{"formula": "Al2InN3", "sg": "P-3m1", "xc": "DFT (LDA)", "heat of formation [eV atom⁻¹]": -0.98}
{"formula": "Al2 Ni1 Ti1", "sg": "Fm-3m, #225", "case": "at a pressure of 4.5 GPa", "xc": "DFT (PBE)", "remark": "doubtful", "net magnetization [μB per atom]": 0.00}
{"formula": "ordered W0.5Mo0.5Se2", "sg": "P21/m, #11", "xc": "PBE+D3(BJ)", "atomic volume [Å³ per atom]": 20.2}
{"formula": "ordered Si0.5Ge0.5", "sg": "Pmna, #53", "case": "+1.5% shear, axes [100] and [010]", "xc": "B3PW91", "calculated band-gap energy [eV]": 1.45, "observed": "Si0.5Ge0.5 (alloy, amorphous): optical gap = 1.43 eV (film, hydrogenated a-Si,Ge:H, about 50 at.% Ge, magnetron sputtered, Tauc plot)"}
{"formula": "Cs2 Pt3 S2 Se2", "sg": "Fmm2, #42", "xc": "HSE06@PBE", "calculated smallest direct gap [eV]": 2.513}
{"formula": "Sr2TiRuO6", "sg": "P4/mmm", "case": "at 4 GPa", "xc": "PET-OMat-S (machine-learned potential)", "atomic volume [Å³ per atom]": 12.0}
{"formula": "Al2 O6 Pb1 Zr1", "sg": "R32, #155", "xc": "HSE06@PBE", "calculated band-gap energy [eV]": 3.63}
{"formula": "C5 Hf2 V2 W1", "sg": "R-3m, #166", "xc": "rev-vdW-DF2", "mean density of states in a window of roughly ±0.2 eV centred on E_F [states/eV per atom]": 0.326}